[r2SCAN] Be2(BO3)F·H2O (space group P1): total magnetic moment per atom = 0.00 Bohr magnetons per atom
[r²SCAN+D4] rhombohedral AsP₃S₄ (space group R3m, #160): ρ_calc = 2.20 g/cm³, energy above the convex hull of competing phases = 204 meV per atom
[PBE] triclinic Ta₃VO₆ (space group P1, #1): ρ_calc = 8.66 g/cm³, energy above the convex hull of competing phases = 40 meV per atom, atomisation energy per atom = 7.21 eV atom⁻¹
[r²SCAN+U] tetragonal MnAs₂O₄ (space group P4₂/mbc, #135): computed band gap = 2.34 eV